DFT-r2SCAN gives orthorhombic Sc5Pt2 (space group Ibam, #72) a net magnetization of 0.00 Bohr magnetons per atom.

DFT-r2SCAN gives rhombohedral Ca3UO6 (space group R-3, #148) a lattice contribution to the thermal conductivity along a at 300 K (Boltzmann transport, r2SCAN functional) of 6.29 W/m-K, a b-axis lattice thermal conductivity at 300 K from the Boltzmann transport equation with r2SCAN of 6.29 W/m-K, a c-axis κ_lat at 300 K from first-principles Boltzmann transport (r²SCAN) of 6.00 W/m-K, a MFP below which phonons contribute 50% of κ_lat at 300 K (r²SCAN, BTE) of 55.1 nm, an average lattice thermal conductivity κ_L at 300 K without isotope scattering (Boltzmann transport equation, r2SCAN) of 6.21 W/m-K and a four-phonon scattering fraction for heat-carrying modes at 300 K from the Boltzmann transport equation with r2SCAN of 3.2 %.

PBEsol, with the gap widened to HSE06's gives tetragonal Cu2InBS4 (space group I-4, #82) an ε_∞ (scissor-corrected to the HSE06 gap) of 7.1 and an ε_static (E_g widened to the HSE06 value) of 9.8.

DFT-HSE06 predicts that tetragonal AlMo2O6 (space group P42/mnm, #136) has an atomic volume of 10.1 A^3/atom.

DFT-r2SCAN gives AlGeAs (space group R3m) an atomic volume of 23.0 A^3/atom.

r2SCAN with independent particles and G0W0's gap gives hexagonal Ca3SbBO3 (space group P63/mmc, #194) (gap: G0W0, wavelength: 589, thickness: 500) a variation of the optical absorption onset with polarisation of 0.01 eV, a linear absorption coefficient at a wavelength of 589 nm of 0.00 per μm, a theoretical maximum solar cell efficiency for a film 500 nm thick of 0.1 %, an electronic contribution to the relative permittivity at the independent-particle level of 4.66 and an Abbe's number of 13.0.

r2SCAN+rVV10 gives a (001)-oriented triclinic Re2Se3S surface (space group P-1, #2) a specific surface energy of 0.18 J/m².

r2SCANh predicts that monoclinic YSc3O6 (space group P21/m, #11) has a static k value of 18.8.

DFT-r2SCAN gives hexagonal Pd6BeSb2 (space group P-62m, #189) a net magnetization of 0.00 Bohr magnetons per atom.

r2SCAN+rVV10 predicts that a (100)-oriented monoclinic Cu2CdSnTe2Se2 surface (space group C2, #5) (remark: may be polar) has a specific surface energy of 0.75 J/m².

DFT-HSE06 predicts that delafossite CuScO2 (space group R-3m, #166) has an optical birefringence at a wavelength of 193 nm based on the HSE06 electronic structure of 0.255 and a real part of the complex refractive index at 193 nm from HSE06 bands of 1.78.

r2SCAN+D4 gives monoclinic ZrTe3 (space group P21/m, #11) a formation energy from the elements of -0.83 eV atom⁻¹.

Boltzmann equation in r2SCAN predicts that CuRh(SO4)2 (space group C2/m) (remark: relaxed again to a c axis 12% shorter than its try's) has an off-diagonal fraction κ_OD/κ_L at 300 K (BTE, r2SCAN) of 18.65 %, a ratio of maximum to minimum directional lattice thermal conductivity at 300 K from the Boltzmann transport equation with the r2SCAN functional of 2.86, a lowest principal lattice thermal conductivity at 300 K from the phonon Boltzmann equation with r2SCAN force constants of 0.90 W/m-K, a r2SCAN BTE mode-averaged phonon linewidth normalized by frequency at 300 K of 6.30 % and an isotropic average of the lattice thermal conductivity at 300 K at the r2SCAN level of 1.94 W/m-K.

DFT-r2SCAN gives rhombohedral ZnAlSbTe (space group R3m, #160) a ρ of 4.88 g/cm3, an energy relative to the most stable decomposition products of 9 meV/atom and a cohesive energy E_c of 2.87 eV atom⁻¹.

r2SCAN+rVV10 gives tetragonal Ba2HfO4 (space group I4/mmm, #139) a shear modulus G of 63 GPa and a Young's modulus of 162 GPa.

DFT-r2SCAN predicts that orthorhombic MgGaF5 (space group C2221, #20) has a net magnetization of 0.00 Bohr magnetons per atom.

DFT-r2SCAN gives orthorhombic Mg2TeO5 (space group Cmcm, #63) a shear modulus G of 67 GPa and a Young's modulus of 172 GPa.

isotropic Eliashberg theory in r2SCAN gives tetragonal Ti4CO (space group I41md, #109) an isotropic Eliashberg T_c (r2SCAN) of 0.0 K.

Boltzmann equation in r2SCAN gives cubic Pd6Ag2S (space group Fm-3m, #225) (remark: without scattering by electrons; metallic, and in good metals electrons carry most of the heat; the lattice part leaves out scattering by electrons, so may be too high) a ratio of maximum to minimum directional lattice thermal conductivity at 300 K from the Boltzmann transport equation with the r2SCAN functional of 1.00, a lowest principal lattice thermal conductivity at 300 K from the phonon Boltzmann equation with r2SCAN force constants of 1.60 W/m-K and a direction-averaged lattice contribution to the thermal conductivity at 300 K from Boltzmann transport theory at the r2SCAN level of 1.60 W/m-K.

DFT-HSE06 predicts that trigonal Ga2SeS (space group P-3m1, #164) has a N_v*K* for holes (HSE06) of 2.7, a hole mass m_h along the lowest-mass direction with the HSE06 hybrid functional of 0.19 m_0, a HSE06-calculated hole mass m_h along the highest-mass direction of 2.00 m_0, a minimum vertical separation between the two highest valence bands near the VBM (HSE06) of 0.67 eV, an assured HSE06 complexity factor for holes of 2.7 and an assured DOS mass m_d* for holes from HSE06 of 0.91 m_0.

r2SCAN+U predicts that K2CoV2O7 (space group P-421m) (remark: without scattering by spins) has an a-axis lattice thermal conductivity κ_lat at 300 K (r2SCAN+U, phonon BTE) of 1.20 W/m-K, a lattice contribution to the thermal conductivity along b at 300 K (Peierls–Boltzmann equation, r2SCAN with a Hubbard U correction) of 1.20 W/m-K, a phonon thermal conductivity in the c direction at 300 K from the BTE with r2SCAN+U force constants of 0.60 W/m-K, a phonon thermal conductivity κ_ph in the direction where it is highest, from the Boltzmann equation with r2SCAN+U at 300 K of 1.20 W/m-K and a r2SCAN+U BTE mean phonon thermal conductivity at 300 K neglecting phonon-isotope scattering of 1.00 W/m-K.

DFT-r2SCAN predicts that monoclinic In3GaN4 (space group Cm, #8) has an atomic volume of 14.5 A^3/atom.

DD-RSH-CAM with spin-orbit coupling predicts that orthorhombic Hf(CN2)2 (space group Pbcn, #60) has a calculated excess of the smallest direct bandgap over the fundamental bandgap at the DD-RSH-CAM level of 0.00 eV.

r2SCANh predicts that triclinic Sr6Nb2O11 (space group P1, #1) has a calculated smallest direct band-gap energy E_g,dir of 4.96 eV, a calculated energy gap including spin-orbit interaction of 4.90 eV, a ρ of 5.06 g/cm3 and an energy relative to the most stable decomposition products of -6 meV/atom.